Computed values

LiYBi2 in P4/nmm, no. 129 by r2SCAN → total magnetic moment per atom 0.00 μB/atom
SrCrF4 in I4/mcm, no. 140 by r2SCAN+rVV10 (remark: the magnetic order is undecided) → total magnetic moment per atom 0.67 μB/atom
Sr2SiS4 in Fd-3m, no. 227 by r2SCAN+rVV10 → total magnetic moment per atom 0.00 μB/atom
SrB2O3F2 in P31m, no. 157 by r2SCAN → total magnetic moment per atom 0.00 μB/atom
MnSbSe2I in C2/m, no. 12 by r2SCAN+rVV10 → total magnetic moment per atom 0.00 μB/atom
Mn2FeRhPt2 in P4/nmm, no. 129 by r2SCAN (remark: the magnetic order is undecided) → total magnetic moment per atom 0.00 μB/atom
Rb4N5(N3)I2 in Pmm2, no. 25 by r2SCAN+rVV10 → total magnetic moment per atom 0.00 μB/atom
CsFeTe2 in C2/m by r2SCAN+rVV10 → total magnetic moment per atom 0.00 μB/atom
Cs5K5Te2Se3 in I-4m2, no. 119 by PBE → total magnetic moment per atom 0.00 μB/atom
Cs2KTiF6 in I4/mmm, no. 139 by HSE06 → total magnetic moment per atom 0.10 μB/atom
PbCdTi2O6 in R-3, no. 148 by r2SCAN → total magnetic moment per atom 0.00 μB/atom
CeCdF6 in P21/m, no. 11 by r2SCAN → total magnetic moment per atom 0.00 μB/atom
RbCu2O2 in Cmcm by r2SCAN (remark: the magnetic order is undecided) → total magnetic moment per atom 0.00 μB/atom
TlCl in R-3c by HSE06+D3 → total magnetic moment per atom 0.00 μB/atom
SnCl2 in I-4, no. 82 by r2SCAN+rVV10 → total magnetic moment per atom 0.00 μB/atom
BaZnBiAs in I4/mmm, no. 139 by r2SCAN → total magnetic moment per atom 0.00 μB/atom
Cr2Ru2C in P-3m1, no. 164 by PBE → total magnetic moment per atom 0.00 μB/atom
Mn3Ir3Ge2B in P-62m by r2SCAN (remark: the magnetic order is undecided) → total magnetic moment per atom 0.00 μB/atom
CuCr2O7 in C2/c, no. 15 by PBE → total magnetic moment per atom 0.00 μB/atom
Li2BaTiO4 in Ama2, no. 40 by r2SCAN → total magnetic moment per atom 0.00 μB/atom
ordered PbTe0.75Se0.25 in R3m, no. 160 by r2SCAN+rVV10 → total magnetic moment per atom 0.00 μB/atom
NaFeI2F2 in I4122 by r2SCAN+U → total magnetic moment per atom 0.00 μB/atom
BiRhTe in P213, no. 198 by r2SCAN+rVV10 → total magnetic moment per atom 0.00 μB/atom
RbKBr in P3m1, no. 156 by r2SCAN+rVV10 → total magnetic moment per atom 0.00 μB/atom